V2WTa2C5 (space group R3m), neutral V vacancy (site 2 of 2), 40-atom cell, from the pure elements by PBEsol (remark: doubtful: the cells may differ in a second way, such as a distortion that only some of them made, so their differences needn't come from the stated change) → defect formation energy 4.70 eV
trigonal RuTi2Sr3O9 (space group P-3m1, #164), Ba_Sr (site 2 of 2), 1 out of 6 by r²SCAN+rVV10 → substitution energy 0.22 eV
tetragonal Al2AuZr2 (space group P4/mbm, #127) by HSE06 → density of states within about 0.2 eV of the Fermi level 0.229 states/eV per atom
(100)-oriented tetragonal Heusler SnRh2Fe surface, slab thickness = 4.1 Å by r2SCAN → net moment 1.16 μB/atom